Calculated properties

- BaIrTe<sub>3</sub> (#63): DFT (r2SCAN) ΔE<sub>f</sub> -0.8 eV per atom